Formula & System & Theory & Remark & Mean energy of the lowest minority-spin W d level in the conduction band (above the valence band edge) [eV] & Bottom of the lowest minority-spin W d level in the conduction band (above the valence band edge) [eV] & Top of the lowest minority-spin W d level in the conduction band (above the valence band edge) [eV] & Filling of the lowest minority-spin W d level in the conduction band [%] & Share on W of the lowest minority-spin W d level in the conduction band [%] \\
\hline
heavily tungsten-doped SnO₂ (P42/mnm) with 2.08% tin-site substitution (5.7×10²⁰ cm⁻³) & neutral dopants in a periodic supercell, undoped r2SCAN lattice parameters, without SOC & TASK on r2SCAN geometries & not checked against measurements; dopant states pin the Fermi level, so the carrier count is an estimate & 4.24 & 4.12 & 4.36 & 0.0 & 58 \\